PBEsol on r2SCAN+rVV10 geometries predicts that rock-salt-structured MgO with 2 Ge-for-Mg substitutions and 2 Mg vacancies among 16 formula units (lowest-energy config. found, stress = 0, SG P4mm, pseudocubic a ≤ b ≤ c) (remark: this method missed its lab check) has an ion-clamped dielectric constant in the a direction of 3.38, a high-frequency dielectric constant along b of 3.26 and a high-frequency dielectric constant along c of 3.26. LDA predicts that a perovskite SrZrO$_{3}$ supercell of 8 formula units with 2 O replaced by N and another 1 O removed (stress-free P1 cell, most stable ordering found, pseudocubic frame with a ≤ b ≤ c) (remark: the same calculation in PBEsol on the r2SCAN+rVV10 structure missed its lab check) has an ion-clamped dielectric constant in the a direction of 4.74, a high-frequency dielectric constant along b of 4.93 and a high-frequency dielectric constant along c of 5.03. PBEsol on r2SCAN+rVV10 geometries gives Ruddlesden-Popper Sr$_{4}$Ti$_{3}$O$_{10}$ with 1 K_Sr + 1 Ta_Ti in a supercell of 2 formula units (lowest-energy configuration found, zero stress, SG C2, ideal RP-cell axes a ≤ b) (remark: this method missed its lab check) an ion-clamped dielectric constant in the a direction of 5.45, a high-frequency dielectric constant along b of 5.45 and a high-frequency dielectric constant along c of 5.01. PBEsol gives a cell of 16 CaO formula units in the NaCl structure with 1 Be substituting for Ca (SG R3m, σ$_{ij}$ = 0, pseudocubic a ≤ b ≤ c) (remark: the same calculation in PBEsol on the r2SCAN+rVV10 structure missed its lab check) an ion-clamped dielectric constant in the a direction of 3.79, a high-frequency dielectric constant along b of 3.79 and a high-frequency dielectric constant along c of 3.79. LDA predicts that rutile TiO2 with 1 Pb for Ti and 2 F for O in 16 formula units (lowest arrangement found, stress-free, space group C2, the ideal rutile cell's axes a ≤ b) (remark: the same calculation in PBEsol on the r2SCAN+rVV10 structure missed its lab check; the rutile cell can't hold a distortion that may lower it; the gap is narrow, which makes responses unsure) has an ion-clamped dielectric constant in the a direction of 7.37, a high-frequency dielectric constant along b of 7.37 and a high-frequency dielectric constant along c of 8.62. PBEsol on r2SCAN+rVV10 geometries gives a cell of 16 BaO formula units in the NaCl structure with 2 Mg substituting for Ba (stress-free SQS, one configuration, sp. gr. Cm, pseudocubic c ≥ b ≥ a) (remark: this method missed its lab check) an ion-clamped dielectric constant in the a direction of 4.19, a high-frequency dielectric constant along b of 4.19 and a high-frequency dielectric constant along c of 4.21. PBEsol on r2SCAN+rVV10 geometries gives RP-phase Ca$_{4}$Ti$_{3}$O$_{10}$ ((001) film at +2% biaxial strain, space group Pc, the ideal Ruddlesden-Popper cell's axes a ≤ b) (remark: this method missed its lab check; the Ruddlesden-Popper cell can't hold tilts that may lower it) an ion-clamped dielectric constant in the a direction of 5.42, a high-frequency dielectric constant along b of 5.42 and a high-frequency dielectric constant along c of 5.37. PBEsol predicts that RP-phase Sr$_{5}$Ti$_{4}$O$_{13}$ with 2 Pb_Sr per 2 f.u. (lowest-energy arrangement found, stress-free, in P$\bar{1}$, axes from the undistorted RP structure with a ≤ b) (remark: the same calculation in PBEsol on the r2SCAN+rVV10 structure missed its lab check) has an ion-clamped dielectric constant in the a direction of 6.35, a high-frequency dielectric constant along b of 6.16 and a high-frequency dielectric constant along c of 6.19. LDA gives perovskite BaTiO$_{3}$:La,Sc (2 La_Ba + 2 Sc_Ti per 8 f.u.) (stress-free SQS, one configuration, sp. gr. Cm, pseudocubic c ≥ b ≥ a) (remark: the same calculation in PBEsol on the r2SCAN+rVV10 structure missed its lab check) an ion-clamped dielectric constant in the a direction of 5.90, a high-frequency dielectric constant along b of 5.81 and a high-frequency dielectric constant along c of 5.81. PBEsol predicts that the 8-formula-unit CaTiO$_{3}$ perovskite supercell with 1 C substituted for Ti (relaxed to zero stress, space group P1, pseudocubic lattice a ≤ b ≤ c) (remark: the same calculation in PBEsol on the r2SCAN+rVV10 structure missed its lab check) has an ion-clamped dielectric constant in the a direction of 5.42, a high-frequency dielectric constant along b of 5.39 and a high-frequency dielectric constant along c of 5.44. PBEsol on r2SCAN+rVV10 geometries gives Mg/W co-substituted rutile TiO$_{2}$ (1 Mg and 1 W per 16 f.u., each replacing one Ti) (most stable configuration found, relaxed to zero stress, Fmm2, undistorted rutile cell axes a ≤ b) (remark: this method missed its lab check) an ion-clamped dielectric constant in the a direction of 7.05, a high-frequency dielectric constant along b of 7.05 and a high-frequency dielectric constant along c of 8.24. LDA predicts that CaTiO$_{3}$ perovskite, 2 K_Ca + 1 V_O per 8 f.u. (most stable of the arrangements considered, mechanically free, symmetry Pm, pseudocubic a, b, c from shortest to longest) (remark: the same calculation in PBEsol on the r2SCAN+rVV10 structure missed its lab check) has an ion-clamped dielectric constant in the a direction of 5.98, a high-frequency dielectric constant along b of 6.13 and a high-frequency dielectric constant along c of 5.99. PBEsol on r2SCAN+rVV10 geometries predicts that a rutile TiO$_{2}$ supercell (16 formula units) containing 1 interstitial Li plus 1 In substituting for Ti (lowest in energy of the arrangements tried, relaxed to σ$_{ij}$ = 0, P1 space group, indexed on the ideal rutile cell with a ≤ b) (remark: this method missed its lab check; the rutile cell can't hold a distortion that may lower it) has an ion-clamped dielectric constant in the a direction of 6.74, a high-frequency dielectric constant along b of 6.80 and a high-frequency dielectric constant along c of 8.06. PBEsol gives a periodic (111) heterostructure of alternating B1-phase MgO and ZnO layers (2/1 cation-layer stacking, stress-free, P$\bar{3}$m1 symmetry, a$_{pc}$ ≤ b$_{pc}$ ≤ c$_{pc}$) (remark: the same calculation in PBEsol on the r2SCAN+rVV10 structure missed its lab check) an ion-clamped dielectric constant in the a direction of 3.73, a high-frequency dielectric constant along b of 3.73 and a high-frequency dielectric constant along c of 3.73. LDA gives layered-perovskite (Ruddlesden–Popper) Sr$_{5}$Ti$_{4}$O$_{13}$ with 2 Ti→Al substitutions and 1 O vacancy per 2 formula units (lowest-energy configuration found, zero stress, SG C2, ideal RP-cell axes a ≤ b) (remark: the same calculation in PBEsol on the r2SCAN+rVV10 structure missed its lab check) an ion-clamped dielectric constant in the a direction of 5.23, a high-frequency dielectric constant along b of 5.23 and a high-frequency dielectric constant along c of 5.13. PBEsol on r2SCAN+rVV10 geometries predicts that Ruddlesden-Popper Sr5Sn4O13 (stress-free, space group Cmc21, the ideal Ruddlesden-Popper cell's axes a ≤ b) (remark: this method missed its lab check) has an ion-clamped dielectric constant in the a direction of 4.29, a high-frequency dielectric constant along b of 4.29 and a high-frequency dielectric constant along c of 4.26. PBEsol predicts that RP-phase Sr$_{5}$Ti$_{4}$O$_{13}$ with 1 Zr_Ti per 2 f.u. (zero stress, P1, axes of the ideal RP cell with a ≤ b) (remark: the same calculation in PBEsol on the r2SCAN+rVV10 structure missed its lab check) has an ion-clamped dielectric constant in the a direction of 5.63, a high-frequency dielectric constant along b of 5.63 and a high-frequency dielectric constant along c of 5.49. PBEsol gives anatase TiO2 with 1 Zn for Ti and 2 Ta for Ti in 16 formula units (lowest arrangement found, stress-free, space group P-4m2, the ideal anatase cell's axes a ≤ b) (remark: the same calculation in PBEsol on the r2SCAN+rVV10 structure missed its lab check) an ion-clamped dielectric constant in the a direction of 6.49, a high-frequency dielectric constant along b of 6.49 and a high-frequency dielectric constant along c of 5.87. PBEsol predicts that the 8-formula-unit KTaO$_{3}$ perovskite supercell with 4 Nb substituted for Ta (Cc (No. 9), one stress-free SQS cell, pseudocubic setting with a ≤ b ≤ c) (remark: the same calculation in PBEsol on the r2SCAN+rVV10 structure missed its lab check) has an ion-clamped dielectric constant in the a direction of 5.58, a high-frequency dielectric constant along b of 5.58 and a high-frequency dielectric constant along c of 5.58. LDA predicts that rock-salt MgO with 2 Ti and 4 Li on Mg sites in a 16-formula-unit supercell (lowest-energy config. found, stress = 0, SG C2/m, pseudocubic a ≤ b ≤ c) (remark: the same calculation in PBEsol on the r2SCAN+rVV10 structure missed its lab check) has an ion-clamped dielectric constant in the a direction of 3.66, a high-frequency dielectric constant along b of 3.66 and a high-frequency dielectric constant along c of 3.70. LDA gives perovskite SrTiO$_{3}$:Ba,Hf (2 Ba_Sr + 2 Hf_Ti per 8 f.u.) (Cc (No. 9), one stress-free SQS cell, pseudocubic setting with a ≤ b ≤ c) (remark: the same calculation in PBEsol on the r2SCAN+rVV10 structure missed its lab check) an ion-clamped dielectric constant in the a direction of 5.69, a high-frequency dielectric constant along b of 5.69 and a high-frequency dielectric constant along c of 5.49. LDA predicts that BaZrO$_{3}$ perovskite with combined Bi_Ba and K_Ba substitution (1 and 1 per 8 f.u.) (most stable of the arrangements considered, mechanically free, symmetry Pm, pseudocubic a, b, c from shortest to longest) (remark: the same calculation in PBEsol on the r2SCAN+rVV10 structure missed its lab check) has an ion-clamped dielectric constant in the a direction of 5.03, a high-frequency dielectric constant along b of 4.94 and a high-frequency dielectric constant along c of 4.95. PBEsol predicts that BaTiO$_{3}$ perovskite with combined La_Ba and K_Ba substitution (1 and 1 per 8 f.u.) (most favorable arrangement found, cell and ions relaxed, space group Cm (No. 8), referred to pseudo-cubic axes a ≤ b ≤ c) (remark: the same calculation in PBEsol on the r2SCAN+rVV10 structure missed its lab check) has an ion-clamped dielectric constant in the a direction of 6.15, a high-frequency dielectric constant along b of 6.15 and a high-frequency dielectric constant along c of 6.05. PBEsol on r2SCAN+rVV10 geometries gives perovskite BaTiO$_{3}$:Nd,Al (3 Nd_Ba + 3 Al_Ti per 8 f.u.) (one SQS supercell relaxed to zero stress, P1 symmetry, pseudocubic a ≤ b ≤ c) (remark: this method missed its lab check) an ion-clamped dielectric constant in the a direction of 5.67, a high-frequency dielectric constant along b of 5.78 and a high-frequency dielectric constant along c of 5.75. PBEsol on r2SCAN+rVV10 geometries gives a rutile TiO$_{2}$ supercell (16 formula units) containing 1 interstitial Li plus 1 La substituting for Ti (lowest in energy of the arrangements tried, relaxed to σ$_{ij}$ = 0, P1 space group, indexed on the ideal rutile cell with a ≤ b) (remark: this method missed its lab check; the rutile cell is partly reconstructed; the rutile cell can't hold a distortion that may lower it) an ion-clamped dielectric constant in the a direction of 6.58, a high-frequency dielectric constant along b of 6.62 and a high-frequency dielectric constant along c of 7.88. PBEsol predicts that perovskite BaTiO$_{3}$:Sr,Hf (4 Sr_Ba + 4 Hf_Ti per 8 f.u.) (one SQS supercell relaxed to zero stress, P1 symmetry, pseudocubic a ≤ b ≤ c) (remark: the same calculation in PBEsol on the r2SCAN+rVV10 structure missed its lab check) has an ion-clamped dielectric constant in the a direction of 5.18, a high-frequency dielectric constant along b of 5.16 and a high-frequency dielectric constant along c of 5.18.